Computed values

* hydroxylated α-cristobalite SiO2(101) (single silanols, 4.9 OH/nm²), N atom (in Cl2H2NV; bonded to 2 H and V; donating an H bond to O) of the adsorbed product of the step O-VCl3* + NH3 → O-VCl2(NH2)* + HCl (earlier: VCl4 binds at O-H and loses Cl as HCl), adsorbed at a surface density of 0.61 × 10¹⁴ per cm²: r2SCAN+rVV10 (remark: the product may have lower forms) shortest bond length N-H 1.01 Å, longest bond length N-H 1.02 Å, bond length N-V 1.79 Å, hydrogen-bond length from H to its acceptor (donated to O) 2.20 Å, height above the adsorbate-free surface's top heavy atom 1.5 Å